Calculated properties

α-In₂Se₃-like monolayer In₂S₃ (at -1% biaxial strain, uniform polarization reversal at fixed lattice, starting with the fourfold metal below and sixfold above, s is the path length over all atoms) was studied in r²SCAN+rVV10 (remark: not checked against measurements), where its height of the middle anion above the metals' mean at s = 2.94 Å equals 0.01 Å, its height of the middle anion above the metals' mean at s = 3.35 Å equals -0.03 Å, its height of the middle anion above the metals' mean at s = 3.76 Å equals -0.12 Å, its height of the middle anion above the metals' mean at s = 4.29 Å equals -0.23 Å, its height of the middle anion above the metals' mean at s = 4.71 Å equals -0.30 Å and its height of the middle anion above the metals' mean at s = 5.22 Å equals -0.36 Å.